{"formula": "TiRh4Zn2Ge", "sg": "No. 123", "xc": "LDA+SOC", "density of states within about 0.2 eV of the Fermi energy [states/eV per atom]": 0.314}